The (10-10) surface of Hf₅Ge₃ (space group P6₃/mcm, No. 193) was studied in r2SCAN, where its surface energy γ equals 1.90 J m-2.

Within r2SCAN+rVV10, a film of cubic YN (100) on rhombohedral Al₂O₃ (0001), coincidence cell 2 is found to have an interface separation energy of 1.86 J m-2, a shortest interatomic distance across the interface of 1.86 angstrom and an interface dipole barrier of 0.116 eV.

Within r2SCAN+rVV10, a film of fcc Al (110) on tetragonal Si₃Ge (112) [diamond structure (110)] (remark: this method failed a lab check: work of separation) is found to have an interface separation energy of 1.90 J m-2.

Fm-3m Ag(111) on P-3m1 Nd2O2S(0001) was studied in r2SCAN+rVV10 (remark: this method failed a lab check: work of separation), where its interface separation energy equals 0.776 J m-2.

Within r2SCAN+rVV10, Pm-3m YbHg(100) on I-42m Cu2ZnGeS4(001) is found to have a shortest interatomic distance across the interface of 2.80 angstrom and an interface dipole barrier of -0.726 eV.

Within r2SCAN+rVV10 with HSE06 band edges, P-3m1 Nd2O2Se(01-11) on Pnma Sb2S3(101), fit 2 (remark: 4f levels left out) is found to have a VBM of Nd₂O₂Se relative to Sb₂S₃ of 0.510 eV and a CBM of Nd₂O₂Se relative to Sb₂S₃ of 1.71 eV.

a film of tetragonal ThOTe (001) on cubic BaSnO₃ (100) was studied in r2SCAN+rVV10, where its interface separation energy equals 0.501 J m-2, its shortest interatomic distance across the interface equals 3.14 angstrom and its interface dipole barrier equals -0.952 eV.

Within r2SCAN+rVV10, P2/c InNbO4(110) on F-43m InAs(110) is found to have an interface separation energy of 0.621 J m-2, a shortest interatomic distance across the interface of 2.06 angstrom and an interface dipole barrier of 0.163 eV.

Within r2SCAN+rVV10, a film of hexagonal YB₂ (11-20) on orthorhombic GeSe (100) is found to have a shortest interatomic distance across the interface of 2.02 angstrom and an interface dipole barrier of -1.15 eV.

Within r2SCAN+rVV10, Im-3m Li(110) on P63/mcm Ti5Si3(0001), fit 4 is found to have an interface separation energy of 1.88 J m-2, a shortest interatomic distance across the interface of 2.55 angstrom and a contact potential difference (CPD) of 0.330 eV.

Within r2SCAN+rVV10, a film of orthorhombic TiSi (110) on rhombohedral Bi (01-12) is found to have an interface separation energy of 1.18 J m-2, a shortest interatomic distance across the interface of 2.72 angstrom and a contact potential difference (CPD) of 0.277 eV.

Within r2SCAN, Zr5Si3 on Si(111) is found to have an interface energy of 0.986 J m-2.